DFT results

We ran rev-vdW-DF2 on an ordered monolayer of the phosphonic acid C4H11O3P (R-PO(OH)2 → RPO3H* + ½ H2, R = butyl) on bare Cu(110) (4.46 molecules per nm², 2 per cell) (remark: this kind of calculation missed its lab check; such tilts were far too large) and found that its mean tilt of the tails from the surface normal is 41 degrees.

We ran rev-vdW-DF2 on an ordered monolayer of the carboxylic acid C9H18O2 (R-COOH → RCOO* + H*, R = octyl, H* on a surface anion) on bare α-Al2O3(1-102) (2.74 molecules per nm², 2 per cell) (remark: this kind of calculation missed its lab check; such tilts were far too large) and found that its mean tilt of the tails from the surface normal is 63 degrees.

We ran rev-vdW-DF2 on an ordered monolayer of the phosphonic acid C12H11O3P (R-PO(OH)2 → RPO3H* + ½ H2, R = biphenyl-4-yl) on bare Ir(111) (5.24 molecules per nm², 2 per cell) (remark: this kind of calculation missed its lab check; such tilts were far too large) and found that its mean tilt of the tails from the surface normal is 2 degrees.